First-principles data

dimerized Si(100) slab (2×1 reconstruction, one terminal H per dimer atom), band of the rock of CH3 bonded to N (mixed with the rock of CH3 bonded to C; the higher in wavenumber of 2 such; one mode per cell) at the reacting site after the step Si-H* + Hf(NEtMe)4 → Si-NEtMe* + HfH(NEtMe)3, cell covering 1.2 square nanometres by rev-vdW-DF2 (remark: not checked against measurements; the product may have lower forms) → out-of-plane IR intensity per cell 2.9 km/mol
hydroxylated (101) face of α-cristobalite SiO2 with 4.9 OH nm⁻² present as single silanols, band of the O-H stretch of hydrogen-bonded OH bonded to Si (the higher in wavenumber of 2 such; one mode per cell) at the reacting site after the step O-SiH3* + H2O → O-SiH2(OH)* + H2 (earlier: SiH3(NiPr2) binds at O-H and loses NiPr2 as HNiPr2), cell covering 1.6 square nanometres by r2SCAN+rVV10 (remark: not checked against measurements; the product may have lower forms) → out-of-plane IR intensity per cell 66 km/mol